r2SCAN+rVV10 gives TlSrSeI (R3m) an electrons per atom (filled shells, Tl 6s) of 1.9, a band centre from the valence band top (filled shells, Tl 6s) of -4.23 eV, an electrons per atom (filled shells, Tl 6p) of 1.0, an electrons per atom (filled shells, Se 4p) of 5.1, a band centre from the valence band top (filled shells, Se 4p) of -1.30 eV and an electrons per atom (filled shells, I 5p) of 5.6. r2SCAN gives BaCa$_2$Bi$_2$O$_7$ (I4/mmm) a unscreened plasma energy of free electrons of 3.07 eV, a least unscreened plasma energy over polarisations of 0.12 eV, a lowest plasmon of 1.62 eV, an interband onset of 2.08 eV, a width of clear window above plasmon of 0.47 eV and a sunlight absorbed by an opaque piece of 62 %. r2SCAN+U shifted to the HSE06 gap predicts that SrLaMnTiO$_6$ (Pc) has a refractive index at long wavelengths of 2.23, an electronic permittivity of 4.95, a refractive index at 589 nm of 2.35, a birefringence at long wavelengths of 0.049, a birefringence at 589 nm of 0.095 and an onset of direct absorption at 1 per μm of 2.61 eV. HSE06 predicts that Ti$_3$Se$_4$ (C2/m) has an electron mass in the lightest direction of 0.35 m_e, an electron density of states mass of 2.0 m_e, an effective density of conduction states at 300 K of 7.2e+19 per cm³, a hole mass of 0.86 m_e, a hole mass in the lightest direction of 0.50 m_e and a hole mass in the heaviest direction of 24 m_e. r2SCAN predicts that PdCu3Al2 (C2/m) has a mean Bader basin volume (Pd) of 22.2 Å³, a mean Bader basin volume (Cu) of 13.5 Å³ and a mean Bader basin volume (Al) of 7.7 Å³. r2SCAN gives Mg$_3$Rh$_3$Ga$_2$ (Immm) a resistivity times mean free path along worst axis of 26.4 ×10⁻¹⁶ Ω m². r2SCAN+rVV10 predicts that BaAgBiSe$_3$ (P2$_1$/m) has a distance to the next valence band of 0.21 eV. r2SCAN+rVV10 gives K2RaSnTe4 (I-42m) a band centre from the valence band top (filled shells, Te 5s) of -10.07 eV, an electrons per atom (filled shells, Te 5p) of 4.9 and a band centre from the valence band top (filled shells, Te 5p) of -1.38 eV.